First-principles data

interstitial C near the interface between nitrided SiO2 and the polar faces of 4H-SiC, 0.6 Å into the amorphous SiO2 from interface 2, the C face, (000-1), of 4H-SiC against nitrided SiO2, bonded to 1 C + 3 Si at charge +2, bonded to 1 C + 2 Si at charge -4 by HISS (remark: one site in one model; a metastable level in HSE06; its depth differs with its charge; the same calculation in HSE06 missed its lab check) -> (+2/+1) charge transition level above the VBM of 4H-SiC 0.58 eV